Simulation summary

With r²SCAN, we obtain for Th2(CN2)N2 (P-3m1) a bulk modulus B0 of 127 GPa.

With HSE, we obtain for ErTaO4 (P2/c) (remark: 4f levels left out) a computed lowest direct bandgap of 6.14 eV.